Computed values

compound; space group; case; method; remark; isotropic ¹⁴N hyperfine coupling a [MHz]; axial ¹⁴N hyperfine coupling b (A∥ = a + 2b) [MHz]; quadrupole coupling eQVzz/h of ¹⁴N [MHz]; field-gradient asymmetry η; net spin on the atom (in its Voronoi cell) [electrons]; net s spin on the atom (in its PAW sphere) [electrons]
β-silicon nitride; P63/m; substitutional Ge on the Si site neighboring O at an interstitial site, charge -1, spin 1/2, about C1 symmetry, nucleus: N with 3 Si at 1.74 to 1.75 Å, 2.54 Å from the atom with the most spin; HSE; this charge is never the stable one; 5.23; 3.20; -2.40; 0.11; 0.052; 0.002